Simulation summary

When the reaction MoCl4* + H2 → MoHCl3* + HCl on wurtzite CoO(0001) with 5.7 bridging OH per nm² (a model of cobalt's native oxide), carrying the product of MoCl5 → MoCl4* + Cl* (lateral cell area: 1.40 nm²) is calculated with r2SCAN+rVV10 (remark: not checked against measurements; other bonds change too; the precursor's own reaction is doubtful), the ΔE_rxn (separated reactants → adsorbed products) is 0.45 eV, the reaction energy from the separated reactants to the separated products is 1.30 eV and the desorption energy of the gaseous by-product is 0.86 eV.

We ran r2SCAN+rVV10 on the reaction CoCp2 → C10H9Co* + H* (by C-H scission; CoCp2 = bis(cyclopentadienyl)cobalt) at a full inhibitor layer of (dimethylamino)trimethylsilane (bound by SiMe3(NMe2) → SiC5H14N* + ½ H2; 2.0 per nm²) on clean cobalt (0001) surface (lateral cell area: 1.47 nm²) (remark: not checked against measurements; its electronic state is in doubt; the inhibitors move aside, over an unknown barrier) and found that its ΔE_rxn (separated reactants → adsorbed products) is -0.78 eV.

When the reaction Rh(EtCp)(cod)* + O* → Rh(cyclo[CCH2CH2CHCHCH2CH2CH])(EtCp)* + OH* on Rh(211) (cod: 1,5-cyclooctadiene) is calculated with r2SCAN+rVV10//rev-vdW-DF2 (remark: this method puts whole depositions too far uphill; the slab's lower magnetic state isn't used), the ΔE of reaction with adsorbates at infinite separation is -0.49 eV.

When the reaction O-HfCl3* + H2O → O-HfCl2(OH)* + HCl (co-reactant's ligand exchange; following O-H* + HfCl4 → O-HfCl3* + HCl; the grafted Hf is bonded to two O and one OH of the surface) on a-Ta2O5 with 4.7 OH/nm² (1.27 nm² slab cell) is calculated with rev-vdW-DF2//r2SCAN+rVV10 (remark: not checked against measurements; one patch of a glass that a learned potential made; other bonds change too), the reaction energy from separated reactants to separated products is 0.30 eV, the energy change from separated reactants to products still adsorbed on the surface is -0.15 eV and the desorption energy of the gaseous product is 0.44 eV.

We ran r2SCAN+rVV10//rev-vdW-DF2 on the reaction CH3CH2CH* → CH3CH2C* + H* on Al-terminated θ-CuAl2(001) (remark: not checked against measurements) and found that its ΔE of reaction with adsorbates at infinite separation is 0.57 eV.

When the reaction CoH(PF3)* → Co(PF3)* + H* on Al/Co-terminated CoAl(110) is calculated with RPBE//rev-vdW-DF2 (remark: this method puts whole depositions too far uphill; a ligand is bound by another atom than usual; the program warned about an electronic state), the ΔE of reaction with adsorbates at infinite separation is -0.06 eV.

We ran rev-vdW-DF2//r2SCAN+rVV10 on the reaction N-[C2H6ClSi]* + MoO2Cl2 → N-MoOCl2(O[C2H6ClSi])* at a full inhibitor layer of dichlorodimethylsilane (bound by SiMe2Cl2 + H* → SiC2H6Cl* + HCl; 2.6 per nm²) on a-Si3N4 with 4.3 NH2/nm² and 4.3 NH/nm² (lateral cell area: 1.16 nm²) (remark: not checked against measurements; its edge-sharing tetrahedra may be unusually reactive; one patch of a glass that a learned potential made; the slab has a lower form) and found that its ΔE_rxn (separated reactants → adsorbed products) is -0.44 eV.

When the reaction Si(CH3)3(N(CH3)2)* → Si(CH3)3* + N(CH3)2* on W(110) is calculated with RPBE//rev-vdW-DF2 (remark: not checked against measurements), the ΔE of reaction with adsorbates at infinite separation is -0.98 eV.

We ran r2SCAN+rVV10 on the reaction Si-N + H2 → Si-H + H-N of one molecule with one Si-N bond in SiN:H (Si-rich, amorphous, H content 13 at.%, model Si52N56H16) (single typical site: bond length 1.75 Å, Si under attack with 4 N neighbors, departing N with 3 Si neighbors and angles to the bond of 125° and 127°) (remark: this method missed its lab check on reaction energies; the glass is a bond-switching model) and found that its net reaction energy E_rxn (reference: molecule in vacuum and empty glass matrix, negative values favorable) is 1.12 eV.

When the surface reaction CHC(ads) → CH(ads) + C(ads) on oxygen-covered Ru(0001) (3.9 O atoms/nm²) (simulation cell of 1.02 nm² in the surface plane) is calculated with optB88-vdW//rev-vdW-DF2 (remark: not checked against measurements), the ΔE of reaction with adsorbates at infinite separation is 0.27 eV.

We ran rev-vdW-DF2 on the dissociation of Ta(NH2)Cl5* into Ta(NH)Cl5* and H* on N-terminated ε-TaN(10-11) (remark: this method puts whole depositions too far uphill) and found that its ΔE of reaction with adsorbates at infinite separation is -1.96 eV.

When the decomposition of surface-bound IrF6 to surface-bound IrF5 and fluorine adatom on Ir(111) is calculated with rev-vdW-DF2 (remark: this method puts whole depositions too far uphill), the ΔE of reaction with adsorbates at infinite separation is -0.72 eV.

When the reaction Si-N + H2O → Si-OH + H-N of one molecule with one Si-N bond in amorphous phase of Hf2Si2O5N2 (at one 1.78 Å bond picked for a low transition state and for a low product, with the attacked Si bonded to 3 O and 1 N, and the leaving N to 3 Si at angles of 116° and 120° to the bond) is calculated with PBE0-D3(BJ) on r2SCAN+rVV10 geometries (remark: the same calculation in r2SCAN+rVV10 missed its lab check on reaction energies; a learned potential made the glass; the search is unsure in glasses with a metal), the net reaction energy E_rxn (reference: molecule in vacuum and empty glass matrix, negative values favorable) is -2.32 eV.

We ran optB88-vdW//r2SCAN+rVV10 on the reaction HfCp2Me2 → Hf(C5H5)2Me* + Me* (HfCp2Me2 = bis(cyclopentadienyl)dimethylhafnium) on TiN(100) (clean surface) (lateral cell area: 1.16 nm²) (remark: not checked against measurements) and found that its ΔE_rxn (separated reactants → adsorbed products) is -0.27 eV.

We ran optB88-vdW//rev-vdW-DF2 on the reaction Co(tmeda)Cl2* → CoCl2* + tmeda* on Co/Si-terminated CoSi(100) (tmeda: tetramethylethylenediamine) (remark: this method puts whole depositions too far uphill) and found that its ΔE of reaction with adsorbates at infinite separation is -0.14 eV.

We ran HSE06-D3(BJ)//r2SCAN+rVV10 on the reaction O-H* + HfI4 → O-HfI3* + HI on amorphous SiO2 with 4.1 OH per nm² (1.45 nm² cell) (remark: not checked against measurements; one patch of a glass that a learned potential made; the slab has a lower form) and found that its ΔE_rxn (separated reactants → adsorbed products) is -1.08 eV, its reaction energy from the separated reactants to the separated products is -0.67 eV and its desorption energy of the gaseous by-product is 0.41 eV.